Al2Te3 (Cc), (010) surface plane, 12.7 Å thick film
functional: GGA-PBEsol
computed minimum vertical band gap: 1.266 eV
experimental value: bulk Al2Te3 (hexagonal, P63mc): band gap 2.3 eV